Calculated properties

Calculations on CaTiO3 [R-3] with HSE06 (on a learned potential's structures, which DFT didn't relax again where its forces were small, with any size correction from that potential's own relaxations, and in HSE06's lattice) yield a migration barrier for interstitial H along the easiest path, by HSE06 of 0.856 eV.
With HSE06 (on a learned potential's structures, which DFT didn't relax again where its forces were small, with any size correction from that potential's own relaxations, and in HSE06's lattice), we obtain for zinc orthosilicate-II a migration barrier for interstitial H along the easiest path, by HSE06 of 0.669 eV.
With a search for hops corrected in HSE06 (with a learned potential, which alone relaxed some or all structures), we obtain for Li2HfWO6 [R3, #146] a migration barrier for interstitial H along the easiest path, by HSE06 of 0.652 eV.
With HSE06 (on a learned potential's structures, which DFT didn't relax again where its forces were small, with any size correction from that potential's own relaxations, and in HSE06's lattice), we obtain for lutetium stannate [Fd-3m, #227] a migration barrier for interstitial H along the easiest path, by HSE06 of 0.551 eV.
With a search for hops corrected in HSE06 (with a learned potential, which alone relaxed some or all structures), we obtain for gadolinium aluminium garnet [Ia-3d, #230] (ion: H, by: interstitial, directions: 1) a migration barrier for interstitial H along the easiest path, by HSE06 of 0.511 eV.
Calculations on CaHoGaO4 [Pnma, #62] (ion: H, by: interstitial, directions: 1) with a search for hops corrected in HSE06 (with a learned potential, which alone relaxed some or all structures) (remark: here with no correction for the supercell's size) yield a migration barrier for interstitial H along the easiest path, by HSE06 of 0.366 eV.
Calculations on AlGeO3 [P-31m] with a search for hops corrected in HSE06 (with a learned potential, which alone relaxed some or all structures) yield a migration barrier for interstitial H along the easiest path, by HSE06 of 0.828 eV.